Computed values

- rutile hafnium oxide in P42/mnm, No. 136: DFT (LDA) (remark: doubtful: it includes the strain energy of another functional's geometry) ΔEf -3.82 eV per atom; vs expt.: HfO2 (phase not stated): formation enthalpy = -273.6 kcal/mol (298.15 K, combustion calorimetry)
- CrNbO4 in Cmmm: DFT (PBE) (remark: doubtful: it includes the strain energy of another functional's geometry) ΔEf -2.34 eV per atom
- ordered Ge0.5Si0.5O2 in I-4m2, No. 119: DFT (PBEsol) ΔEf -2.15 eV per atom
- Ba2CaWSe6 in I4/m, No. 87: DFT (r2SCAN) (remark: doubtful: it includes the strain energy of another functional's geometry) ΔEf -1.41 eV per atom
- In2GaPAs2 in I-4m2, No. 119: DFT (PBE) ΔEf -0.26 eV per atom
- HfSi2GeO8 in P-1, No. 2: MACE-MPA-0 (machine-learned potential) ΔEf -2.68 eV per atom
- LaNdO3 in P3m1: DFT (PBEsol) ΔEf -3.45 eV per atom
- HfMoN in P3m1, No. 156: DFT (LDA) ΔEf -1.22 eV per atom
- CdAl7 in P4/mmm, No. 123: PET-OMat-S (machine-learned potential) ΔEf 0.07 eV per atom
- CoNi3Al4 in R3, No. 146: DFT (PBE) ΔEf -0.57 eV per atom
- Nd6Co2Sn in Immm, No. 71: DFT (PBE) ΔEf -0.23 eV per atom
- Ba3HfSn2O9 in P4/mmm: DFT (PBE) ΔEf -2.56 eV per atom
- Na5Cd2As3 in I4/mmm, No. 139: PET-OMat-S (machine-learned potential) ΔEf -0.34 eV per atom
- Li2O3 in C2/m, No. 12: DFT (PBE) ΔEf -0.97 eV per atom
- InGaAlSb3 in P3m1, No. 156: DFT (r2SCAN) ΔEf -0.22 eV per atom
- ordered Zr0.25Ti0.75Si in Pm, No. 6: DFT (LDA) ΔEf -0.87 eV per atom